According to DD-PBE0 on HSE06 geometries, Al on Si's site next to In on Si's site in diamond cubic Si (Fd-3m) (charge -1, spin 1/2, about C3v symmetry, nucleus: Si with 3 Si at 2.33 to 2.34 Å and 1 In at 2.52 Å, 4.17 Å from the atom with the most spin, mean of 3 alike) (remark: the isotropic part lacks core polarization) has an isotropic hyperfine interaction with the ²⁹Si nucleus of -4.83 MHz and a ²⁹Si anisotropic HFCC A<sub>aniso</sub> (A∥ = A<sub>iso</sub> + 2A_aniso) of -3.49 MHz.